DFT results

## Mo((CH3)3CN)2(N(CH3)2)2 adsorbed on Mo/Si-terminated tetragonal MoSi2(110)
optB88-vdW//rev-vdW-DF2 results
remark: the same calculation in rev-vdW-DF2 missed its lab check
chemisorption or physisorption energy (negative if bound): -3.28 eV
ΔE_form (ref. Mo(s), CH4(g), NH3(g), H2(g)): 6.85 eV

## HNEtMe adsorbed on bare Rh(111), 1.01 intact molecules per nm²
vdW-DF2 results
remark: the same calculation in r2SCAN+rVV10 missed its lab check
E_slab+ads − E_slab − E_ads,free: -1.07 eV

## acetylacetone (enol) adsorbed on α-cristobalite SiO2(101) with 4.9 Si-CH3 per nm², 0.61 intact molecules per nm²
ωB97M-V//r²SCAN+rVV10 results
remark: not checked against measurements; at best metastable, as a reacted form is lower in r2SCAN+rVV10
E_slab+ads − E_slab − E_ads,free: -0.47 eV

## WF6 adsorbed on aminated monoclinic HfO2(001), with 3.8 bridging NH2 and 3.8 bridging OH per nm², coverage 0.95 per nm², intact
rev-vdW-DF2//r²SCAN+rVV10 results
remark: not checked against measurements; the surface is metastable, as it has a lower form; at best metastable, as a reacted form is lower in r2SCAN+rVV10
E_slab+ads − E_slab − E_ads,free: -0.85 eV